Computed values

Task: estimate the GGA-PBEsol result for W₂Mo₂Mn₃ (P6/mmm).
Answer: shear modulus μ 130 GPa and Young's modulus 341 GPa

Task: estimate the r²SCAN result for AgCuInGaS4 (I-4).
Answer: shear modulus μ 24 GPa and Young's modulus 65 GPa

Q: What does GGA-PBEsol give for TaMn (Pm3̄m)?
A: The shear modulus μ is 117 GPa and the Young's modulus is 306 GPa.

Q: What does r²SCAN give for MnFeSn₄ (P4/nbm)?
A: The shear modulus μ is 49 GPa and the Young's modulus is 118 GPa.

Q: What does r²SCAN give for BeB₉O₁₃(OH)₃ (P1)?
A: The shear modulus μ is 140 GPa and the Young's modulus is 319 GPa.

Task: estimate the r²SCAN result for Ti₄Cr₂AlSn (I4̄2d).
Answer: shear modulus μ 61 GPa and Young's modulus 153 GPa

Q: What does r²SCAN give for Li₂NiMn₂AlO₈ (C2/m)?
A: The shear modulus μ is 83 GPa and the Young's modulus is 210 GPa.

Task: estimate the r2SCAN+rVV10 result for NiMo₆Te₆ (C2/m).
Answer: shear modulus μ 18 GPa and Young's modulus 46 GPa

Q: What does r²SCAN give for Ag₂CdSnSe₄ (P4̄2m)?
A: The shear modulus μ is 13 GPa and the Young's modulus is 35 GPa.

Task: estimate the r²SCAN result for calcium selenate (CaSeO₄) (Imma).
Answer: shear modulus μ 23 GPa and Young's modulus 60 GPa

Q: What does r²SCAN give for Al₁₀Ge₂O₁₉ (Cmc2₁)?
A: The shear modulus μ is 77 GPa and the Young's modulus is 200 GPa.

Q: What does r2SCAN+rVV10 give for BaYAgTe₃ (Cmcm)?
A: The shear modulus μ is 21 GPa and the Young's modulus is 53 GPa.

Q: What does r2SCAN+D4 give for Sb₂Po₂Te (R3̄m)?
A: The shear modulus μ is 20 GPa and the Young's modulus is 49 GPa.

Q: What does r2SCAN+U give for BaLaFe₃O₇ (P2₁)?
A: The shear modulus μ is 36 GPa and the Young's modulus is 97 GPa.

Task: estimate the r²SCAN result for perovskite calcium ferrate(IV) (Pnma).
Answer: shear modulus μ 90 GPa and Young's modulus 230 GPa

Task: estimate the r2SCAN+U result for FeMoF7 (Imma).
Answer: shear modulus μ 19 GPa and Young's modulus 46 GPa